Simulation summary

| Crystal | System | Functional | Remark | ⁷¹Ga quadrupolar coupling constant C_Q [MHz] | Electric-field-gradient (EFG) asymmetry η |
|---|---|---|---|---|---|
| low-density a-InGaZnO4 model with ρ = 5.24 g·cm⁻³ | Ga atom (bonded to 4 O; 3.53 Å from the defect) at an O vacancy (charge +2; the missing O was bonded to 1 Ga and 2 Zn; nearest metals Zn at 1.9 Å, Zn at 2.0 Å, Ga at 2.2 Å, Zn at 3.3 Å and Ga at 3.5 Å) | r2SCAN meta-GGA | such values missed their lab check; a learned potential made the glass; the sign means little, as η is near 1 | -20.5 | 0.91 |